DFT results

At the a search for surface states (r²SCAN) level, Ba3Ca2Si2N6 (space group C2/c) shows a calculated in-gap extent of unoccupied surface states below the bulk CBM of 1.02 eV, a calculated intrusion of filled surface bands into the bulk gap of 0.00 eV and a calculated total extent of surface states into the band gap of 1.02 eV.
According to a search for surface states (r²SCAN), Cu2MgGeSe4 (space group I-42m) has a calculated in-gap extent of unoccupied surface states below the bulk CBM of 0.00 eV, a calculated intrusion of filled surface bands into the bulk gap of 0.00 eV and a calculated total extent of surface states into the band gap of 0.00 eV.
At the a search for surface states (r²SCAN) level, monoclinic SnCu3P7 (space group P21/m) (remark: may differ on a face or cut of like energy) shows a calculated in-gap extent of unoccupied surface states below the bulk CBM of 0.00 eV, a calculated intrusion of filled surface bands into the bulk gap of 0.10 eV and a calculated total extent of surface states into the band gap of 0.10 eV.
According to a search for surface states (r²SCAN+rVV10), tetragonal BeAg2SiTe4 (space group I-4) has a calculated in-gap extent of unoccupied surface states below the bulk CBM of 0.63 eV, a calculated intrusion of filled surface bands into the bulk gap of 0.12 eV and a calculated total extent of surface states into the band gap of 0.75 eV.
At the a search for surface states (r²SCAN) level, scheelite WSrO4 (space group I41/a) shows a calculated in-gap extent of unoccupied surface states below the bulk CBM of 0.01 eV, a calculated intrusion of filled surface bands into the bulk gap of 0.05 eV and a calculated total extent of surface states into the band gap of 0.06 eV.
At the a search for surface states (r²SCAN) level, tetragonal ZnSrAsF (space group P4/nmm) shows a calculated in-gap extent of unoccupied surface states below the bulk CBM of 0.00 eV, a calculated intrusion of filled surface bands into the bulk gap of 0.19 eV and a calculated total extent of surface states into the band gap of 0.19 eV.
According to a search for surface states (r²SCAN), trigonal Zn2CaN2 (space group P-3m1) (remark: may differ on a face or cut of like energy) has a calculated in-gap extent of unoccupied surface states below the bulk CBM of 0.00 eV, a calculated intrusion of filled surface bands into the bulk gap of 0.06 eV and a calculated total extent of surface states into the band gap of 0.06 eV.
At the a search for surface states (r²SCAN+rVV10) level, hexagonal Cd3PrP3 (space group P63/mmc) (remark: 4f levels left out) shows a calculated in-gap extent of unoccupied surface states below the bulk CBM of 0.00 eV, a calculated intrusion of filled surface bands into the bulk gap of 0.09 eV and a calculated total extent of surface states into the band gap of 0.09 eV.
According to a search for surface states (r²SCAN), monoclinic ZnAg2SiS4 (space group Pc) has a calculated in-gap extent of unoccupied surface states below the bulk CBM of 0.00 eV, a calculated intrusion of filled surface bands into the bulk gap of 0.07 eV and a calculated total extent of surface states into the band gap of 0.07 eV.
According to a search for surface states (r²SCAN), orthorhombic InAgS2 (remark: may differ on a face or cut of like energy) has a calculated in-gap extent of unoccupied surface states below the bulk CBM of 0.00 eV, a calculated intrusion of filled surface bands into the bulk gap of 0.00 eV and a calculated total extent of surface states into the band gap of 0.00 eV.
At the a search for surface states (r²SCAN) level, epsilon-V4Ag2O11 shows a calculated in-gap extent of unoccupied surface states below the bulk CBM of 0.00 eV, a calculated intrusion of filled surface bands into the bulk gap of 0.30 eV and a calculated total extent of surface states into the band gap of 0.30 eV.
According to a search for surface states (r²SCAN+rVV10), tetragonal BeAg2SiS4 (space group I-4) (remark: may differ on a face or cut of like energy; a learned potential puts a cut that couldn't be used 0.10 J/m² lower) has a calculated in-gap extent of unoccupied surface states below the bulk CBM of 0.06 eV, a calculated intrusion of filled surface bands into the bulk gap of 0.13 eV and a calculated total extent of surface states into the band gap of 0.20 eV.
According to a search for surface states (r²SCAN+rVV10), stannite-type ZnCu2SiTe4 (remark: may differ on a face or cut of like energy; a narrow gap among heavy atoms, without spin-orbit coupling) has a calculated in-gap extent of unoccupied surface states below the bulk CBM of 0.00 eV, a calculated intrusion of filled surface bands into the bulk gap of 0.00 eV and a calculated total extent of surface states into the band gap of 0.00 eV.
According to a search for surface states (r²SCAN), BaSr3Bi2O (space group I4mm) (remark: a learned potential puts a cut that couldn't be used 0.17 J/m² lower) has a calculated in-gap extent of unoccupied surface states below the bulk CBM of 0.04 eV, a calculated intrusion of filled surface bands into the bulk gap of 0.00 eV and a calculated total extent of surface states into the band gap of 0.04 eV.